Calculated properties

Within HSE06, Cs7BaSiAs7S16 in P1 is found to have a computed electronic band gap of 2.10 eV.

Within HSE06, LiAc3GeTe3 in #214 is found to have a computed electronic band gap of 0.63 eV.

Cu2RhSiTe4 in #121 was studied in HSE06, where its computed electronic band gap equals 0.30 eV.

Nb5As6 in #187 was studied in r²SCAN, where its computed electronic band gap equals 0.00 eV.